Computed values

* monoclinic Ga$_2$O$_3$, Be-for-Ga substitution, tetrahedral Ga position, defect charge -1, defect conc. 1E20/cm³, carrier–phonon scattering omitted: HSE06 (partly with r²SCAN force constants) + T-matrix and Boltzmann transport (remark: the same calculation in r2SCAN missed its lab check on dopants that give free carriers; the defect's scattering is probably a little low; the change in the bonds probably reaches beyond the atoms calculated; the longest shear waves are probably too slow) mean phonon-defect scattering rate from the force-constant change alone (1 THz) 0.072 ns⁻¹
* amorphous InGaZnO4 of low density (5.24 g/cm³), Ga atom (bonded to 4 O; 3.58 Å from the defect) at interstitial H (charge +1; as a hydroxyl; nearest metals Ga at 2.5 Å, Zn at 2.7 Å, In at 2.9 Å, Ga at 3.0 Å and In at 3.0 Å): LAK on r²SCAN geometries (remark: such values missed their lab check; a learned potential made the glass) quadrupole coupling C_Q of ⁷¹Ga 11.6 MHz
* freestanding ($\bar{1}$01)-oriented monoclinic Hf$_{0.5}$Zr$_{0.5}$O$_2$ (P21/c) thin film with a thickness of 8 cation layers, alternating Hf/Zr layers, coverage of 3 H$_2$O per 35 Å² surface cell on each side: one-shot HSE06 on r²SCAN+rVV10 orbitals and geometries (remark: not checked against measurements; sensitive to the arrangement of H; the k-mesh can miss a band edge) ionisation energy (mean of both faces) 7.13 eV, electron affinity (mean of both faces) 1.52 eV, calculated band gap (counting any surface states) 5.60 eV
* Hf(NMe2)4 adsorbed on AlN(0001), with NH2 on three in four of the top Al atoms and NH3 on the rest, coverage 1.00 × 10¹⁴ cm⁻², molecular state: RPBE-D3//r²SCAN+rVV10 (remark: not checked against measurements; the slab has an unscreened polarization field) adsorption energy (negative if bound) -0.77 eV
* amorphous SiO$_2$ film surface with an areal OH density of 4.1/nm², reaction O-H* + HfCp2Cl2 → O-Hf(C5H5)2Cl* + HCl (HfCp2Cl2 = dichlorobis(cyclopentadienyl)hafnium) at a full inhibitor layer of acetic acid (bound by AcOH + OH* → C2H3O2* + H2O; 3.4 per nm²), surface cell area 1.45 nm², p = 10 Pa: transition-state theory on ωB97M-V//r²SCAN+rVV10 (remark: not checked against measurements; a spectator ligand has slipped on or left its metal; an unconfirmed saddle; one patch of a glass that a learned potential made; the slab has a lower form; with estimated vibrations) log10 of the net rate per site in s⁻¹, ignoring competing reactions (150 °C) -23.9, log10 of the net rate per site in s⁻¹, ignoring competing reactions (250 °C) -20.0, log10 of the net rate per site in s⁻¹, ignoring competing reactions (350 °C) -17.3
* In-doped wurtzite AlN with In on 25% of cation sites, confined to alternate (0001) planes, no external stress, supercell composition Al$_{36}$In$_{12}$N$_{48}$, one polar domain: HSE06 hybrid DFT (remark: the same calculation in r2SCAN+rVV10 missed its lab check) piezoelectric constant d33 4.6 pm/V, piezoelectric constant d31 -2.2 pm/V, piezoelectric constant d15 -4.0 pm/V, piezoelectric constant d33,f of a clamped film (along c) 3.31 pm/V
* the aqueous cleavage of the Si-H bond of Si(GeH3)2F-H (a cluster model of SiGe) by F⁻, 3 further explicit waters, etchant at 1 mol/L, associative path: r²SCAN-D4/SMD//B3LYP-D4 (remark: this method missed its lab check) Gibbs energy of the reactant complex relative to the separated reactants (25 °C) 30.3 kJ/mol, Gibbs energy of the intermediate relative to the separated reactants (adduct, 25 °C) 3.7 kJ/mol, Gibbs energy of the second transition state relative to the separated reactants (Si-H breaks and H transfer, 25 °C) 76.1 kJ/mol, Gibbs energy of the product complex relative to the separated reactants (25 °C) -76.8 kJ/mol
* amorphous Ta$_2$O$_5$ film surface with an areal OH density of 4.7/nm², tris(acetylacetonato)ruthenium adsorbed, cell footprint 1.27 nm²: HSE06-D3(BJ)//r²SCAN+rVV10 (remark: not checked against measurements; crowded by its periodic images; one patch of a glass that a learned potential made; the slab has a lower form) molecular adsorption energy (negative if bound) -2.10 eV